HSE06 run on orthorhombic B3C5U4 (space group Pmm2, no. 25) (remark: doubtful: it includes the strain energy of another functional's geometry) finished: E_f = -0.47 eV atom⁻¹
r²SCAN run on orthorhombic Co4Ge4Nb3 (space group Immm, no. 71) finished: E_f = -0.30 eV atom⁻¹
r2SCAN+SOC run on orthorhombic IrNb6W (space group Amm2, no. 38) finished: E_f = -0.23 eV atom⁻¹
PET-OMat-S+D3(BJ) (machine-learned potential) run on YInGaN3 (space group P21) finished: E_f = -0.75 eV atom⁻¹
PBEsol+D3(BJ) run on tetragonal Cd2GaLiTe4 (space group I-42m, no. 121) finished: E_f = -0.37 eV atom⁻¹
PBEsol run on monoclinic Cd4GePt4Si3 (space group Pm, no. 6) finished: E_f = -0.39 eV atom⁻¹
MACE-MPA-0 (machine-learned potential) run on monoclinic Ba7O16PbSi4 (space group Pm, no. 6) finished: E_f = -2.97 eV atom⁻¹
r²SCAN run on GaAl2In2BP6 (space group Cm) finished: E_f = -0.39 eV atom⁻¹
r²SCAN run on monoclinic BiNbZr3 (space group C2/m, no. 12) finished: E_f = -0.17 eV atom⁻¹
SevenNet-l3i5 (machine-learned potential) run on monoclinic Ba6Bi2K3O3Sb (space group C2/m, no. 12) finished: E_f = -1.44 eV atom⁻¹
PBEsol run on rhombohedral AlGa2InO6 (space group R-3, no. 148) finished: E_f = -2.06 eV atom⁻¹
PBEsol run on monoclinic Bi3InSe8Sn2 (space group C2/m, no. 12) finished: E_f = -0.41 eV atom⁻¹
PBEsol+D3 run on tetragonal Al2CuLiSe4 (space group I-42m, no. 121) finished: E_f = -0.82 eV atom⁻¹
r²SCAN run on orthorhombic MgMoO6Te (space group P21212, no. 18) (remark: doubtful: it includes the strain energy of another functional's geometry) finished: E_f = -2.06 eV atom⁻¹
rVV10 run on monoclinic Pt3Se10Ti2 (space group C2/m, no. 12), freestanding sheet, 1 layer finished: E_f = -0.51 eV atom⁻¹
r²SCAN run on Mn3Ga2Al2 (space group C2/m) finished: E_f = -0.21 eV atom⁻¹
HSE06 run on trigonal Ge2MgSrZn2 (space group P-3m1, no. 164) (remark: doubtful: it includes the strain energy of another functional's geometry) finished: E_f = -0.35 eV atom⁻¹
MACE-MPA-0 (machine-learned potential) run on rhombohedral N3OZr6 (space group R3, no. 146) finished: E_f = -1.62 eV atom⁻¹
mBEEF run on tetragonal CrRh8 (space group I4/mmm, no. 139) (remark: doubtful: it includes the strain energy of another functional's geometry) finished: E_f = -0.03 eV atom⁻¹
HSE06 run on monoclinic Ni7Zn3 (space group C2/m, no. 12) (remark: doubtful: it includes the strain energy of another functional's geometry) finished: E_f = -0.14 eV atom⁻¹
rev-vdW-DF2 run on orthorhombic CFe2ScSi (space group Cmcm, no. 63) (remark: doubtful: it includes the strain energy of another functional's geometry) finished: E_f = -0.57 eV atom⁻¹
PBEsol run on hexagonal Al6CoGa2 (space group P-62m, no. 189) finished: E_f = -0.18 eV atom⁻¹
r2SCAN+D3(BJ)-ATM run on monoclinic Hf2Se10Zr3 (space group C2/m, no. 12) finished: E_f = -1.57 eV atom⁻¹
rSCAN run on monoclinic HfO10Se2TiZr2 (space group Cm, no. 8) (remark: doubtful: it includes the strain energy of another functional's geometry) finished: E_f = -2.46 eV atom⁻¹